First-principles data

| Formula | Case | Method | Remark | Core-level Ti 2p3/2 binding energy (from the Fermi level, calibrated to one measured line) [eV] |
|---|---|---|---|---|
| clean TiN(100) surface | surface Ti atom (bonded to 5 N, and to O of the adsorbate; level with the adsorbate-free surface's top heavy atom; one of 2 alike) beside reacted tBuCOOH (split into C5H9O2 (on Ti) and H (on Ti)), surface concentration Γ = 0.86 nm⁻² | PBEsol ΔSCF on r2SCAN+rVV10 geometries | its lab check passed, but had no case like this; its calibration, in a metal, may not carry over; other products may be lower | 455.09 |
| bare TiSi$_{2}$ (001) substrate (C54 phase) | surface Ti atom (bonded to 6 Si, and to O and C of the adsorbate; level with the adsorbate-free surface's top heavy atom) beside reacted CoCp(CO)2 (split into C5H5Co (on Si and Ti), CO (on Ti) and CO (on Si and Ti)), surface concentration Γ = 0.64 nm⁻² | r2SCAN ΔSCF on r2SCAN+rVV10 geometries | its lab check passed, but had no case like this; the thin slab distorts; the surface is metastable, as it has a lower form; its calibration, in a metal, may not carry over; other products may be lower | 454.01 |